Formula  Symmetry  System  Functional  Result  lab value
α-WC  -  -4.5% biaxial strain in the (0001) plane  GGA-PBEsol  lattice constant a 2.771 Å; lattice constant c 2.885 Å; density 16.95 g/cm³; mean distance to the nearest neighbour 2.154 Å; shortest distance from W to its first shell of neighbours 2.154 Å; longest distance from W to its first shell of neighbours 2.154 Å  unstrained WC (hexagonal, P-6m2): a = 2.894, c = 2.83 Å, density = 15.72 g/cm³
In3GaPSb3  Pmm2  +1.2% uniaxial strain along [001]  GGA-PBE  lattice constant a 4.470 Å; lattice constant b 4.501 Å; lattice constant c 12.86 Å; density 5.201 g/cm³; mean distance to the nearest neighbour 2.726 Å; shortest distance from In to its first shell of neighbours 2.657 Å  -
cubic Ag2O  Pn-3m  -  GGA-PBE  lattice constant a 4.817 Å; density 6.888 g/cm³; mean distance to the nearest neighbour 2.086 Å; shortest distance from Ag to its first shell of neighbours 2.086 Å; longest distance from Ag to its first shell of neighbours 2.086 Å  a = 4.74 Å (C3 (cuprite type), diffraction), density = 7.2 g/cm³ (cubic, 298 K)
InAlP2  F-43m  -  GGA-PBEsol  lattice constant a 11.34 Å; density 3.716 g/cm³; mean distance to the nearest neighbour 2.417 Å  -
Pb3GeSSe2Te  -  sheet  GGA-PBE  lattice constant a 4.334 Å; lattice constant b 8.704 Å; mean distance to the nearest neighbour 2.755 Å; height between the outermost atoms 3.148 Å; shortest distance from Pb to its first shell of neighbours 2.797 Å; longest distance from Pb to its first shell of neighbours 3.210 Å  -
PbSn4S5  I4/mmm  +0.8% biaxial strain in the (001) plane  GGA-PBEsol  lattice constant a 4.114 Å; lattice constant c 28.82 Å; density 5.733 g/cm³; mean distance to the nearest neighbour 2.846 Å; shortest distance from S to its first shell of neighbours 2.822 Å; longest distance from S to its first shell of neighbours 2.950 Å  unstrained PbSn4S5 (montesite): density = 5.66 g/cm³ (natural, massive; species status uncertain)
BaMnSb2  I4/mmm  -1.5% uniaxial strain along [110]  r²SCAN  lattice constant a 4.451 Å; lattice constant c 24.86 Å; density 5.876 g/cm³; mean distance to the nearest neighbour 3.055 Å; shortest distance from Mn to its first shell of neighbours 2.765 Å; longest distance from Mn to its first shell of neighbours 2.765 Å  unstrained BaMnSb2 (D023, I4/mmm): a = 4.53, c = 24.34 Å
MnTi2SnO6  R3  -  GGA-PBEsol  lattice constant a 5.237 Å; lattice constant c 14.65 Å; density 5.231 g/cm³; mean distance to the nearest neighbour 1.960 Å; shortest distance from Sn to its first shell of neighbours 2.359 Å; longest distance from Sn to its first shell of neighbours 2.494 Å  -
SnZrSe4  I-4  +2% biaxial strain in the (001) plane  r²SCAN  lattice constant a 6.142 Å; lattice constant c 10.66 Å; density 4.342 g/cm³; mean distance to the nearest neighbour 2.547 Å; shortest distance from Se to its first shell of neighbours 2.546 Å; longest distance from Se to its first shell of neighbours 2.551 Å  -
LiMnF3  P6322  -  PBE+U  lattice constant a 5.192 Å; lattice constant c 4.848 Å  -
Ni3Sn2Bi2  C2/m  -  r²SCAN  lattice constant a 12.49 Å; lattice constant b 4.103 Å; lattice constant c 5.473 Å; density 10.21 g/cm³; mean distance to the nearest neighbour 2.644 Å; β of the conventional cell 105.4 °  -
Ba2FeNbO6  P4/mmm  +2% biaxial strain in the (001) plane  GGA-PBEsol  lattice constant a 4.074 Å; lattice constant c 8.085 Å; density 6.428 g/cm³; mean distance to the nearest neighbour 2.154 Å; shortest distance from Nb to its first shell of neighbours 1.947 Å; longest distance from Nb to its first shell of neighbours 2.037 Å  -
YAlO3  Imma  -  r²SCAN  lattice constant a 5.202 Å; lattice constant b 7.412 Å; lattice constant c 5.243 Å; density 5.385 g/cm³; mean distance to the nearest neighbour 1.956 Å; shortest distance from Al to its first shell of neighbours 1.880 Å  YAlO3 (orthorhombic, Pnma): density = 5.35 g/cm³ (single crystal, undoped)
YScGa2O6  P21/c  -1% biaxial strain in the (001) plane  GGA-PBEsol  lattice constant a 5.253 Å; lattice constant b 5.239 Å; lattice constant c 9.788 Å; density 5.310 g/cm³; mean distance to the nearest neighbour 1.903 Å; shortest distance from O to its first shell of neighbours 1.830 Å  -
Sr3MnRuO6  R-3c  -  PBE+U  lattice constant a 9.745 Å; lattice constant c 11.30 Å  -
NaPO3  R-3c  -  r²SCAN  lattice constant a 5.339 Å; lattice constant c 16.13 Å; density 2.551 g/cm³; mean distance to the nearest neighbour 1.656 Å; shortest distance from P to its first shell of neighbours 1.479 Å; longest distance from P to its first shell of neighbours 1.479 Å  NaPO3 (amorphous): density = 2.48 g/cm³